DFT results

With r²SCAN, we obtain for Na₂LaAlS₄ (space group I-42m) a calculated energy band gap of 2.5 eV.
Calculations on Y₂GaSbO₇ (space group Imma) with r²SCAN yield a calculated energy band gap of 3.4 eV.
With HSE, we obtain for mercuric sulfide (space group Pnma) a calculated energy band gap of 2.5 eV. Experiment gives HgS (P3121) a band gap of 2.0 eV (red form).
Calculations on SiS₂F₁₂ (space group R-3) with HSE06+D3 yield a calculated energy band gap of 7.3 eV.